Crystal & Symmetry & System & Theory & Remark & Result \\
\hline
a-InGaZnO (In:Ga:Zn = 1:3:6) & - & O atom (neighbours Zn at 1.97 Å (which has 4 O), Zn at 2.01 Å (5 O), Zn at 2.05 Å (5 O), In at 2.10 Å (6 O)), non-defective cell, melt-quench realization 1, spectrum broadened by 1 eV, photon energies calibrated using the experimental ZnO peak & r2SCAN with half a core hole & not checked against measurements; a learned potential made the glass & O K-edge absorption cross section at the 1st of 3 peaks 1.11 Mb; absolute height of the 2nd of 3 peaks in the oxygen K-edge absorption spectrum 0.86 Mb; O K-edge absorption cross section at the 3rd of 3 peaks 0.53 Mb \\
O-terminated TiN(111) (1 ML of O on the sites of the next N layer, with H on one third of the O atoms) & - & O atom (in O2; bonded to O, and to Ti of the surface; one of 2 alike) of reacted O3 (split into O (on Ti) and O2 (on Ti)), surface concentration Γ = 1.08 nm⁻² & RPBE ΔSCF on r2SCAN+rVV10 geometries & not checked against measurements; an idealized termination; other products may be lower & change in O 1s binding energy from that of O bonded to O in O$_{3}$ vapour, after adding the surface's pre-adsorption work function -6.83 eV \\
bare a-InGaZnO$_{4}$ slab & - & etch step *Zn + *OH + HF(g) → *Zn-F + H2O(g) (HF turning OH into H2O, with its F going to Zn; once the site has reacted with 1 HF), simulation cell with a 1.16 nm² cross-section parallel to the surface & RPBE//r2SCAN+rVV10 & not checked against measurements; a barrierless path may exist; one patch of a glass that a learned potential made; the saddle may be that of another motion & activation barrier from an intermediate 0.32 eV; relative energy of the transition state, with the separated reactants as zero 0.48 eV \\
Ru(C6H6)(chd) adsorbed on Ru(0001) precovered with 1.3 C6H6 per nm² & - & 1.59 nm² cell, chd: 1,3-cyclohexadiene & RPBE//rev-vdW-DF2 & the same calculation in rev-vdW-DF2 missed its lab check on clean surfaces & adsorbate binding energy (negative = attractive) 0.70 eV; adsorption energy relative to that on the clean surface (positive = destabilized) 0.50 eV \\
amorphous HfO$_{2}$ with 6.7 OH/nm² & - & reaction O-H* + Hf(NMe2)4 → O-Hf(NMe2)3* + HNMe2 (Hf(NMe2)4 = tetrakis(dimethylamido)hafnium) at a full inhibitor layer of 1,2,4-triazole (bound by triazole + OH* → C2H2N3* + H2O; 4.2 per nm²), less one molecule per cell,, surface cell area 1.19 nm², p = 10 Pa & transition-state theory on ωB97M-V//r2SCAN+rVV10 & not checked against measurements; from a constrained structure, not a true saddle; one patch of a glass that a learned potential made; the top may be a constrained point on the way into the layer; with estimated vibrations & Arrhenius activation energy at 250 °C, relative to the adsorbed state 0.51 eV; log10(k/s⁻¹) from the adsorbed state at 250 °C 8.2; log10 of the backward rate constant (s⁻¹) at 250 °C 3.9; log10 of the reaction probability at 250 °C -6.5 \\
solid Ir(C5H6ClO2)3 (C5H6ClO2 has SMILES CC(=O)C(Cl)=C(C)[O-]) & - & molecular crystal, space group C2/c, Z = 2 in the primitive cell, hypothetical structure based on the Fe analogue & rev-vdW-DF2 & - & ⟨Ir–O⟩ 2.016 Å; closest approach of chlorine and hydrogen atoms in different molecules 2.67 Å; shortest intermolecular H···H distance 2.20 Å; closest approach of oxygen and hydrogen atoms in different molecules 2.56 Å; closest approach of iridium and carbon atoms in different molecules 4.13 Å \\
polar orthorhombic (Pca21) ZrO2 with Y on 6.25% of the cation sites and compensating vacancies on 1.56% of the O sites & - & (001) film at -1% biaxial strain, one quasi-random Zr30Y2O63 cell, uniform polarization reversal with oxygen crossing the cation planes, through Pbcm & DFT (r2SCAN) & not checked against measurements & activation barrier for ferroelectric switching 142.3 meV per formula unit; energy offset of the reversed-polarization state from the starting state, without dopant migration 2.4 meV per formula unit; c-axis spontaneous polarization, half the polarization change on switching 67.0 μC/cm² \\
pre-addition complex of WO$_{2}$Cl$_{2}$ with HCHO en route to W(HCOO)(OH)Cl$_{2}$ in the gas phase & - & 2S+1 = 1 & ωB97X-D3(BJ) & - & H-C bond length (bond that breaks during the reaction) 1.11 Å; Mayer bond order (MBO) of the H–C bond cleaved during the reaction 0.93; r_H–O (bond formed during the reaction) 2.40 Å; MBO(H–O) for the bond formed during the reaction 0.00; r_C–O (bond formed during the reaction) 4.97 Å; MBO(C–O) for the bond formed during the reaction 0.00 \\
scission of chemisorbed CHNH$_{2}$ into adsorbed CHNH and adsorbed H on CsCl-type RuSi(110) with Ru/Si termination & - & - & rev-vdW-DF2 & - & N-H separation at the saddle point for the dissociating bond 1.70 Å; TS imaginary mode frequency with a frozen slab (absolute value) 518 1/cm; net QTAIM charge on the adsorbate in the transition state -0.22 e; ZPE difference between transition state and initial state -0.25 eV \\
c-In$_{2}$O$_{3}$ & - & Mo$_{\mathrm{In}}$, charge-state-specific ground-state geometry & DFT (r2SCAN) & not checked against measurements & Ω$_{rel}$ for q = +2 with E$_{F}$ at the valence-band maximum -1.9 Å³; trace of the relaxation volume tensor for q = +2, E$_{F}$ at the CBM 8.9 Å³ \\
amorphous SiO2 with 4.1 OH per nm² & - & reaction Ru(PhEt)(Et-chd) → Ru(PhEt)* + Et-chd (Ru(PhEt)(Et-chd) = (1-ethyl-1,4-cyclohexadiene)(ethylbenzene)ruthenium) at a full inhibitor layer of bis(dimethylamino)dimethylsilane (bound by SiMe2(NMe2)2 + H* → SiC4H12N* + C2H7N; 2.1 per nm²), less one molecule per cell,, 1.45 nm² cell & rev-vdW-DF2//r2SCAN+rVV10 & not checked against measurements; one patch of a glass that a learned potential made; other bonds change too; the reference layer relaxed to a lower form; the slab has a lower form & E(adsorbed products) − E(separated reactants) 1.07 eV; energy of the separated products relative to the separated reactants 2.53 eV \\
gas-phase dissociative ionization e⁻ + GeEt → Ge + C2H5⁺ + 2 e⁻ & - & - & r2SCAN-D4//ωB97X-D3(BJ) & not checked against measurements; an atom's spin-orbit lowering may be too small & reaction threshold energy from thermochemistry at 0 K 10.59 eV \\
ordered Hf$_{0.5}$Zr$_{0.5}$O$_{2}$ & #7 & Ta$_{\mathrm{Hf}}$-O$_{\mathrm{i}}$ associate, polar orthorhombic phase, Hf and Zr in alternate (001) planes, charge +1, at a 3-fold site of O, C1 symmetry, atom: the defect's O, with 1 O, 2 Zr and 1 Hf as neighbours & DFT (r2SCAN) & - & largest principal self-force constant with all other atoms frozen 28.9 eV/Å²; on-site force constant along the intermediate principal axis (all other atoms fixed) 18.2 eV/Å²; on-site force constant along the softest direction (all other atoms fixed) 4.91 eV/Å² \\
two-atom system of uncharged Ar and Cd in free space & - & lowest-lying state found, classical elastic scattering, repulsive part of the interaction, vs. relative kinetic energy & scalar-relativistic r2SCAN & not checked against measurements & momentum-transfer cross section at 100 eV 4.24 Å²; momentum-transfer cross section at 300 eV 2.52 Å²; momentum-transfer cross section at 1000 eV 1.34 Å² \\
C & Fd-3m & Na on C's site, neutral, 3 unpaired electrons, 1e20 defects/cm³ & PBEsol (partly with r2SCAN force constants) + T-matrix and Boltzmann transport & the same calculation in r2SCAN missed its lab check; leaves out scattering by the defect's spin or reorientation; from a small supercell, whose images affect the defect strongly; rough, as a distortion around the defect is nearly unstable & lattice thermal conductivity at 300 K with a boundary scattering length of 20 nm 63.5 W/mK; lattice thermal conductivity at 300 K with a boundary scattering length of 100 nm 173 W/mK; lattice thermal conductivity at 300 K with a boundary scattering length of 1000 nm 342 W/mK \\
N vacancy near the heterointerface of Al$_{0.5}$Ga$_{0.5}$N grown pseudomorphically on GaN(0001) & - & 1.0 Å into the Al$_{0.5}$Ga$_{0.5}$N from interface 1, the Ga-face (0001) of GaN against Al$_{0.5}$Ga$_{0.5}$N, site bonded to 1 Al + 3 Ga & hybrid DFT (HSE06) & one site in one model; this method missed its lab check & +3/+1 trap level above the GaN valence band edge 0.47 eV; (+3/+1) charge transition level below the CBM of GaN 2.74 eV; +3/+1 trap level above the Al$_{0.5}$Ga$_{0.5}$N valence band edge 0.80 eV; (+3/+1) charge transition level below the CBM of Al$_{0.5}$Ga$_{0.5}$N 3.35 eV; +1/0 trap level above the GaN valence band edge 3.15 eV; (+1/0) charge transition level below the CBM of GaN 0.06 eV \\
ZrO$_{2}$ (polar orthorhombic Pca2₁) doped with Lu on 6.25% of the cation sublattice and charge-balanced by vacancies on 1.56% of O sites & - & (001) epitaxial film, 0% biaxial strain, alloy modeled by one Zr$_{30}$Lu$_{2}$O$_{63}$ SQS & r2SCAN+rVV10 & - & average dynamical charge of Lu, Born (transverse) 3.87 e; average dynamical charge of Zr, Born (transverse) 5.34 e; average dynamical charge of O, Born (transverse) -2.67 e \\
single S-for-Rh substitution in the uppermost atomic plane of Rh(110) & - & - & RPBE on rescaled rev-vdW-DF2 geometries & the same calculation in rev-vdW-DF2 missed its lab check on pure metals & E$_{sub}$ (S from H$_{2}$S(g) − H$_{2}$(g), Rh to Rh(s)) -1.02 eV; E$_{segr}$ from a like site at 5.2 Å depth to this site (negative if exothermic) -2.35 eV \\
dissociation of adsorbed NH$_{3}$ into adsorbed NH$_{2}$ and H on C-precovered Mo(321) (9.0 C atoms per nm²) & - & 1.11 nm² of surface per periodic cell & RPBE//rev-vdW-DF2 & not checked against measurements; the surface itself rearranges; the layer rearranges into a higher form than its reference, and a lower one may exist; the search may have missed a lower arrangement of the layer; may include a further rebuilding of the surface & reaction energy for separately adsorbed reactants and products -0.38 eV \\
gas-phase reaction Al(CH3CH(CH3)O)(CH3)2 + SiH(OSiH3)3 → Al(Si(OSiH3)3)(CH3)2 + CH3CH(CH3)OH & - & second reactant: a molecular model of a hydride; surface modeled: silica & PW6B95-D3(BJ)//ωB97X-D3(BJ) & not checked against measurements; the new group bends back onto the metal, which a surface may not allow & enthalpy of reaction at 298 K 149.7 kJ/mol \\
2H-AlN & - & Ge$_{\mathrm{N}}$, net spin moment: 1 μB for charge 0, 0 μB for charge -1 & hybrid DFT (HSE06) & - & transition level ε(0/1-) measured from the VBM 2.95 eV; transition level ε(0/1-) measured down from the CBM 2.64 eV \\
PH3 adsorbed on 4H-SiC(0001), with one OH on each top Si atom & - & coverage 1.02 per nm², intact & r2SCAN+rVV10 & an idealized termination & minimum non-bonding separation of adsorbate P from surface O 3.16 Å; largest P-H bond length change, adsorbed minus free molecule -0.001 Å \\
step in which adsorbed CHCHCHCHCHO and adsorbed O react to give adsorbed CHCHCCHCHO and adsorbed OH on Cu(111) & - & - & r2SCAN+rVV10//rev-vdW-DF2 & the same calculation in rev-vdW-DF2 missed its lab check & E$_{act}$ vs. separately adsorbed reactants 0.89 eV \\
hydroxylated m-ZrO$_{2}$($\bar{1}$11) at a bridging OH coverage of 4.5 nm⁻² & - & C atom (in C9H24HfN3; bonded to 2 H, N and C; one of 3 alike) of the adsorbed product of the step O-H* + Hf(NEtMe)4 → O-Hf(NEtMe)3* + HNEtMe, surface concentration Γ = 0.75 nm⁻² & r2SCAN ΔSCF on r2SCAN+rVV10 geometries & not checked against measurements; the product may have lower forms & XPS chemical shift of C 1s vs. C bonded to 2 H, N and C in Hf(NEtMe)4(g) -0.68 eV; initial-state part of the C 1s shift (relative to C bonded to 2 H, N and C in gaseous Hf(NEtMe)4) 0.43 eV; final-state (screening) part of the C 1s shift (relative to C bonded to 2 H, N and C in gaseous Hf(NEtMe)4) -1.11 eV \\
the gas-phase reaction Ga(OtBu)3 → Ga(OtBu)2 + OtBu & - & - & PBE0-D3(BJ) & not checked against measurements & bond dissociation energy at 298 K (as an enthalpy) 360.4 kJ/mol; reaction entropy at a temperature of 298 K and a pressure of 1 bar 211 J/(mol K) \\
gas-phase reaction AlH2(Me-amd) → AlH + HMe-amd & - & HMe-amd: N,N'-dimethylacetamidine, Me-amd: N,N'-dimethylacetamidinate & r2SCAN+rVV10//PBE0-D3(BJ) & the same calculation in ωB97M-V missed its lab check on main-group barriers; the saddle lies below the separated products; a bond opens before this saddle, over an unknown barrier & transition-state enthalpy relative to reactants at 298 K, one step 252.0 kJ/mol \\
carbon at the coincidence-lattice interface of rhodium (111) with the tantalum-terminated (0001) face of WC-type TaN & - & solute coverage 1 atom per 1.00 nm², 16:13 coincidence cell, 13.9° rotation, TaN strained 1.5% and 1.5% & DFT (r2SCAN) & this method missed its lab check; an idealized interface, with no sites tried inside the TaN; the host has moments that may be an artifact; the conductor would break within itself first & Rice-Wang ΔW$_{sep}$ per solute, solute retained on the cleaved TaN surface (< 0 embrittling) -0.92 eV; solute-induced change in the work of separation per unit area, with the solute left on the TaN fracture surface -0.15 J/m2 \\
Ir & Fm-3m & (775) surface, unreconstructed, vicinal to (111) & RPBE on rescaled PBEsol geometries & not checked against measurements & surface energy γ 2.24 J/m2 \\
otherwise H-covered Si(110) & - & band of the antisymmetric Si-Cl stretch of Cl bonded to Si (one mode per cell) at the reacting site after the step SiH2Cl2(g) → SiHCl2* + H* (at two bonded surface atoms (bare Ge and bare Ge)), 1.3 nm² cell & DFT (PBEsol) & the product may have lower forms & ⟨d⟩ of the stretching bonds 2.062 Å \\
gaseous (tert-butylimido)tris(diethylamido)tantalum (Ta(NtBu)(NEt2)3) & - & C atom (bonded to 2 H, N and C; one of 6 alike), isolated molecular species & RPBE ΔSCF on r2SCAN+rVV10 geometries & its lab check passed, but lacked some of these elements & C 1s binding energy (referenced to the vacuum level, calibrated to one measured line) 290.60 eV; C 1s chemical shift referenced to the carbon atom bonded to 4 H in the free CH$_{4}$ molecule -0.24 eV \\
Cu$_{4}$Al & #198 & r2SCAN-relaxed structure & HSE06 + Boltzmann transport with a constant mean free path & the same calculation in r2SCAN missed its lab check; the mean Hall coefficient's sign depends on the scattering that is assumed & ordinary Hall coefficient for ω$_{cτ}$ ≪ 1 at 295 K (R$_{H}$ < 0 for electrons) 2.99 ×10⁻¹⁰ m³/C \\
reaction Mo(N(CH3)2)3(NH2)* → Mo(N(CH3)2)3(NH)* + H* on Mo/N-terminated β-Mo2N(001) & - & - & optB88-vdW//rev-vdW-DF2 & this method puts whole depositions too far uphill & reaction energy for separately adsorbed reactants and products -0.39 eV \\